First-principles data

Task: estimate the r²SCAN result for the (110) facet of CrMn<sub>2</sub>Si in #123 (3.9 Å thick film) (remark: doubtful).
Answer: total magnetic moment per atom 0.79 Bohr magnetons per atom

Q: What does r²SCAN give for Pt replacing Rh in MnRhCoGe in #216 (1-in-8 replacement)?
A: The electronic density of states near the Fermi level (within about 0.4 eV) is 0.268 states/eV per atom, the degree of spin polarisation around E<sub>F</sub> is 69.83 %, the total spin moment m<sub>s</sub> of the cell is 41.26 Bohr magnetons and the max. atomic spin moment m<sub>s</sub> is 3.640 Bohr magnetons.